At the HSE06 level, B2BaO7Sb2 (R32) shows a calculated band gap of 3.39 eV.

At the DD-RSH-CAM level, BiCa2O6Sb (R-3) shows a calculated band gap of 4.73 eV.

At the vdW-DF3-opt2 level, ZrPd5 (Cmmm) shows a calculated band gap of 0.00 eV.

In the lab, unstrained NOTa (P21/c) shows a band gap of 2.5 eV (approximate value). According to TASK, anatase-type NOTa (-1.5% biaxial strain parallel to (001)) has a calculated band gap of 2.53 eV.

According to LDA, ordered ZnS0.5Se0.25Te0.25 (I-42m) has a calculated band gap of 1.22 eV.

According to r2SCAN, PtS6TiZr (P3m1) has a calculated band gap of 0.45 eV.

At the sX-LDA level, Al2In4P3Sb3 (P3m1) (-1.6% [11-20] uniaxial strain) shows a calculated band gap of 0.00 eV.

According to PBEsol, MoNi3 (Pmmm) (keeping the MoPt3 lattice) has a calculated band gap of 0.00 eV.

At the revPBE0 level, Al2Na2Po3Te (Fmm2) shows a calculated band gap of 2.36 eV.

According to rev-vdW-DF2, Al5CuRh4 (P4/mmm) has a calculated band gap of 0.00 eV.

At the HSEsol+SOC level, PbSSeSn (P2/m) (-1.6% biaxial strain parallel to (010)) shows a calculated band gap of 0.30 eV.

At the EV93 level, Ca4Bi2O (I4/mmm) (+4.5% shear strain between [100] and [001]) shows a calculated band gap of 0.79 eV.

According to PBEsol, Cl2HgO2Sr2 (C2/m) (-0.5% biaxial strain parallel to (001)) has a calculated band gap of 3.44 eV.

At the HSE06 level, ordered Rb0.5Cs0.5Au2P (I-4m2) shows a calculated band gap of 1.74 eV.

According to HSE06, AsLiRhSc (F-43m) (keeping the LiScRhSb lattice) has a calculated band gap of 0.21 eV.

According to HSE06, AlSi2Zr2 (Immm) has a calculated band gap of 0.00 eV.